Calculated properties

Formula; System; Functional; Remark; Result
Si; B at a substitutional site paired with an interstitial Na atom (B(Si)–Na(i)), charge 0, C3v symmetry, local vibrational mode: the 2nd highest of 2, 2-fold degenerate; r2SCAN; less sure, as it changed much in a smaller cell; harmonic wavenumber 532 cm-1
baddeleyite-type HfO2; Hf-site B (B(Hf)), charge 0, C1 symmetry, local vibrational mode: the 2nd highest of 3; r2SCAN; its lab check passed, but had no case like this; "harmonic wavenumber 1140 cm-1; harmonic wavenumber (¹⁰B in place of ¹¹B at the defect's B) 1178 cm-1"
α-quartz SiO2; O vacancy paired with an interstitial H atom (V(O)–H(i)), charge -1, C1 symmetry, local vibrational mode: the 2nd highest of 2, in a phonon gap; r2SCAN; its lab check passed, but had no case like this; "harmonic wavenumber 990 cm-1; harmonic wavenumber (¹⁸O in place of ¹⁶O at a nearby O) 970 cm-1"